Simulation summary

We ran r2SCAN on π-SnSe (P213) (temperature: 300) and found that its κ_L along c at 300 K (r2SCAN-BTE) is 0.62 W m⁻¹ K⁻¹. Measurements on SnSe (Pnma) find a thermal conductivity of 1.9 W/(m K) (single crystal, along c, 300 K, total).
We ran r2SCAN on LiAg6Au (Fm-3m) and found that its net spin moment is 0.00 μB/atom.
When Ga8MoNb (Pm-3m, #221) is calculated with r2SCAN, the net spin moment is 0.07 μB/atom.
We ran r2SCAN on MgGeAs2 (I-42d) and found that its E_f is -0.36 eV/atom.
When B2NiTa (Pnma, #62) is calculated with PBEsol, the rigidity modulus is 188 GPa and the Young's modulus is 466 GPa.
When Cu3MoO6 (P1) is calculated with r2SCAN+U, the net spin moment is 0.00 μB/atom.
When O4ScV (I4_1/amd, #141) (temperature: 300) is calculated with Boltzmann equation in PET-MAD, on a structure that the potential relaxed and DFT didn't, the proportion of lattice thermal conductivity due to interband phonon tunnelling at 300 K (Boltzmann transport, machine-learned interatomic potential) is 17.35 %, the 4-phonon scattering normalised by total scattering for heat-transporting modes at 300 K (phonon Boltzmann equation, MLFF) is 12.1 %, the phonon mean free path at 50% cumulative lattice thermal conductivity at 300 K (BTE, machine-learning potential) is 3.5 nm, the a-axis lattice thermal conductivity at 300 K (BTE, machine-learned potential) is 3.96 W m⁻¹ K⁻¹, the b-axis lattice thermal conductivity at 300 K (machine-learned interatomic potential, phonon BTE) is 3.96 W m⁻¹ K⁻¹ and the κ_L along c at 300 K (MLIP-BTE) is 4.41 W m⁻¹ K⁻¹.
We ran HSE06 on Cs2GeTe3 (P-1) and found that its theoretical bandgap energy is 1.65 eV.
We ran r2SCAN's bands fitted to HSE06's (with spin-orbit coupling) on As8Ba3Ce3KPa (R-3m, #166) (temperature: 600, bands: hse06, carriers: holes, doping: 19) and found that its E_g of the adopted band structure in HSE06 with spin-orbit interaction is 1.09 eV.
We ran DD-r2SCANH on C7Ca6MgO21 (R-3, #148) and found that its theoretical bandgap energy is 9.71 eV.
We ran derived from HSE06, and from the Bethe-Salpeter equation (on r2SCAN's bands, from G0W0's gap), with any spin-orbit correction on O4SeSi (Pna2_1, #33) and found that its optical gap (first bright exciton, SOC-corrected) is 4.92 eV.
We ran r2SCAN on the (101) surface of Sc4Ru2ZnAl (P4/mmm) and found that its surface formation energy is 1.62 J m-2.
When the (110) surface of ZnAlNOF6 (Pnma) is calculated with r2SCAN, the surface formation energy is 0.49 J m-2.
When B4GaN5 (P3, #143) is calculated with r2SCAN, the E_f is -1.02 eV/atom.
We ran r2SCAN on Br4OW (I4, #79) and found that its E_f is -1.01 eV/atom. Experimentally, it has a formation enthalpy of -130.1 kcal/mol (298 K).
We ran HSE06+D3 on Ga4Se5Zn (P3m1, #156) and found that its net spin moment is 0.00 μB/atom.